Computed values

r²SCAN+rVV10 run on gadolinium-doped zinc blende Ga0.75Sc0.25N, 16.7 at.% on the cation sublattice, stress-free, Ga28Sc12Gd8N48 SQS supercell, one configuration finished: mean Bader charge of Ga = 1.60 e, mean Bader charge of Sc = 1.87 e, mean Bader charge of Gd = 1.85 e, mean Bader charge of N = -1.71 e